Simulation summary

compound	case	functional	remark	site fraction with stable q = +2 [%]
oxygen vacancy in amorphous indium–magnesium oxide (In:Mg atomic ratio 5:1)	Fermi level at the conduction band minimum (CBM), statistics over 20 possible electron trap sites	r2SCAN	a learned potential made the glass; not checked against measurements	100